gaseous RhCp(C2Me2), name: (2-butyne)(cyclopentadienyl)rhodium by ωB97X-D3(BJ) => zero-point vibrational energy (ZPVE) 4.670 eV
gaseous RhCp(CO)(PMe3), name: carbonyl(cyclopentadienyl)(trimethylphosphine)rhodium by ωB97X-D3(BJ) => zero-point vibrational energy (ZPVE) 5.694 eV
gaseous TaH2Cl3, name: trichlorodihydridotantalum by ωB97X-D3(BJ) => zero-point vibrational energy (ZPVE) 0.522 eV, minimum harmonic frequency ω_min 95 cm⁻¹, largest harmonic wavenumber 1990 cm⁻¹
gaseous OsOF3⁺, triplet, cation of: trifluorooxoosmium by ωB97X-D3(BJ) => zero-point vibrational energy (ZPVE) 0.275 eV, minimum harmonic frequency ω_min 80 cm⁻¹, largest harmonic wavenumber 1135 cm⁻¹
gaseous BOBr⁺, doublet, cation of: bromooxoboron by ωB97X-D3(BJ) => zero-point vibrational energy (ZPVE) 0.162 eV
gaseous WH2Cl4, name: tetrachlorodihydridotungsten by ωB97X-D3(BJ) => zero-point vibrational energy (ZPVE) 0.605 eV, minimum harmonic frequency ω_min 85 cm⁻¹, largest harmonic wavenumber 2192 cm⁻¹
gaseous Ir(iPr-amd)(CO)⁻, doublet, anion of: carbonyl(N,N'-diisopropylacetamidinato)iridium by ωB97X-D3(BJ) => zero-point vibrational energy (ZPVE) 6.862 eV
gaseous TiCpCl3⁻, doublet, anion of: trichloro(cyclopentadienyl)titanium by ωB97X-D3(BJ) => zero-point vibrational energy (ZPVE) 2.403 eV
gaseous ZnH(NHtBu)⁺, doublet, cation of: (tert-butylamido)hydridozinc by ωB97X-D3(BJ) => zero-point vibrational energy (ZPVE) 3.912 eV
gaseous AlMe2(OAc), name: (acetato)dimethylaluminium by ωB97X-D3(BJ) => zero-point vibrational energy (ZPVE) 3.377 eV
gaseous Ti(MeCp)I3⁺, doublet, rearranged, cation of: triiodo(methylcyclopentadienyl)titanium by ωB97X-D3(BJ) => zero-point vibrational energy (ZPVE) 3.172 eV
gaseous Ir(acac)(C2H4)⁻, doublet, anion of: (acetylacetonato)(ethylene)iridium by ωB97X-D3(BJ) => zero-point vibrational energy (ZPVE) 4.481 eV
gaseous PH(OH)⁺, singlet, cation of: hydrido(hydroxo)phosphorus by ωB97X-D3(BJ) => zero-point vibrational energy (ZPVE) 0.625 eV
gaseous Mo(CO)4(OH2)⁻, doublet, anion of: aquatetracarbonylmolybdenum by ωB97X-D3(BJ) => zero-point vibrational energy (ZPVE) 1.537 eV
gaseous GaClI⁺, singlet, cation of: chloroiodogallium by ωB97X-D3(BJ) => zero-point vibrational energy (ZPVE) 0.063 eV
gaseous SnMeCl⁺, doublet, cation of: chloro(methyl)tin by ωB97X-D3(BJ) => zero-point vibrational energy (ZPVE) 0.983 eV, minimum harmonic frequency ω_min 83 cm⁻¹, largest harmonic wavenumber 3239 cm⁻¹
gaseous CuCl(C2Me2), name: (2-butyne)chlorocopper by ωB97X-D3(BJ) => zero-point vibrational energy (ZPVE) 2.386 eV
gaseous WCpH2⁺, triplet, cation of: (cyclopentadienyl)dihydridotungsten by ωB97X-D3(BJ) => zero-point vibrational energy (ZPVE) 2.734 eV
gaseous SiF3(OMe)⁻, doublet, anion of: trifluoro(methoxy)silane by ωB97X-D3(BJ) (remark: the ion is at best metastable) => zero-point vibrational energy (ZPVE) 1.349 eV
gaseous Ti(OEt)4⁺, doublet, cation of: tetraethoxotitanium by ωB97X-D3(BJ) => zero-point vibrational energy (ZPVE) 7.641 eV
gaseous SiF(OMe)⁺, doublet, cation of: fluoro(methoxo)silicon by ωB97X-D3(BJ) => zero-point vibrational energy (ZPVE) 1.235 eV, minimum harmonic frequency ω_min 61 cm⁻¹, largest harmonic wavenumber 3227 cm⁻¹
gaseous Hf(OH), name: hydroxohafnium by ωB97X-D3(BJ) => zero-point vibrational energy (ZPVE) 0.320 eV
gaseous TiCl3(NH3), name: amminetrichlorotitanium by ωB97X-D3(BJ) => zero-point vibrational energy (ZPVE) 1.150 eV, largest harmonic wavenumber 3607 cm⁻¹
gaseous BF2Cl⁻, doublet, anion of: chlorodifluoroborane by ωB97X-D3(BJ) (remark: the ion is at best metastable) => zero-point vibrational energy (ZPVE) 0.232 eV
gaseous PtOBr⁻, triplet, anion of: bromooxoplatinum by ωB97X-D3(BJ) => zero-point vibrational energy (ZPVE) 0.082 eV
gaseous SiCl2(NiPr2), name: dichloro(diisopropylamido)silicon by ωB97X-D3(BJ) => zero-point vibrational energy (ZPVE) 5.470 eV
gaseous Ru(dmbd)(CO)⁻, doublet, anion of: carbonyl(2,3-dimethylbutadiene)ruthenium by ωB97X-D3(BJ) => zero-point vibrational energy (ZPVE) 4.073 eV
gaseous Fe(O2CH)2⁻, quartet, rearranged, anion of: bis(formato)iron by ωB97X-D3(BJ) => zero-point vibrational energy (ZPVE) 1.242 eV
gaseous SiOBr2⁻, doublet, anion of: dibromooxosilicon by ωB97X-D3(BJ) => zero-point vibrational energy (ZPVE) 0.148 eV
gaseous AlF3(OMe2), name: (dimethyl ether)trifluoroaluminium by ωB97X-D3(BJ) => zero-point vibrational energy (ZPVE) 2.478 eV
gaseous Br2, name: bromine by ωB97X-D3(BJ) => zero-point vibrational energy (ZPVE) 0.022 eV, ω_e 348 cm⁻¹
gaseous AlH2(AsH3)⁻, singlet, anion of: (arsine)dihydridoaluminium by ωB97X-D3(BJ) => zero-point vibrational energy (ZPVE) 0.931 eV, minimum harmonic frequency ω_min 64 cm⁻¹, largest harmonic wavenumber 2245 cm⁻¹